Calculations on a (100) slab of In₄Co₂Sc₅ (space group #55) (11.2 Å film) with SevenNet-l3i5 (machine-learned potential) yield a surface formation energy of 0.89 J/m^2.
Calculations on a (001) slab of Cu₂AgAu₂Pd₂ (space group #12) (5.9 Å film) with r2SCAN+SOC yield a surface formation energy of 1.49 J/m^2.